Simulation summary

Within MS-B86bl, orthorhombic ErSeBr in Pmmn (fixed ErSeI cell) is found to have a net moment of 1.0 μB/atom.
C14H8ClNO2 in P212121 (at 3 GPa) was studied in HSE06+D3(BJ), where its theoretical smallest direct gap equals 2.685 eV.
Within optB88-vdW, tetragonal Au3Mn2 in I4/mmm (remark: doubtful: it includes the strain energy of another functional's geometry) is found to have an energy of formation of 0.0 eV/atom.
orthorhombic CuCoPtSc in Pmmm was studied in rMS-RPBEl, where its net moment equals 0.3 μB/atom.
trigonal CrMgRbBr6 in P312 was studied in DFT (LDA), where its largest spin moment on one atom equals 2.750 μB.
tetragonal Zr3Te2 in I4/mmm (+3% (001) biaxial strain) was studied in r2SCAN+D3(BJ), where its density of states within about 0.2 eV of the Fermi level equals 0.464 states/eV per atom, its energy relative to the unstrained cell equals 27.96 meV/atom and its mean in-plane stress, positive in tension equals 5.720 GPa.
orthorhombic Al3Sb2As in Cmcm (-2.4% axial strain in the [001] direction) was studied in DFT (r2SCAN), where its density of states within about 0.4 eV of the Fermi level equals 0.262 states/eV per atom, its energy relative to the unstrained cell equals 3.876 meV/atom and its uniaxial stress, positive in tension equals -2.362 GPa.
hexagonal Xe in P6_3/mmc (at p = 6 GPa) was studied in HSE06+BSE, where its refractive index at 589 nm with excitons equals 1.950. As measured, Xe (solid, Fm-3m) at ambient pressure has a refractive index of 1.485 (at 589 nm, 80 K).
Within PBEsol+U, trigonal Gd2CN2O2 in P-3m1 (+0.75% (0001) biaxial strain) is found to have a net moment of 2.0 μB/atom.
TiZr2C2 in Immm was studied in hybrid DFT (HSE06), where its volume equals 14 Å³/atom.
B2 TiPt in Pm-3m (at p = 16 GPa) was studied in MS2, where its density of states within about 0.2 eV of the Fermi level equals 1.189 states/eV per atom and its mean Fermi velocity equals 4.428 10⁵ m/s.
Within r2SCAN+D3(BJ), Sc4W3S in Cmmm is found to have an energy of formation of 0.3 eV/atom.